## ScSe2 (space group P-1, #2), sheet, 1 ML
r2SCAN+D3(BJ) results
remark: doubtful
hole mass (harmonic mean over directions): 0.866 m_e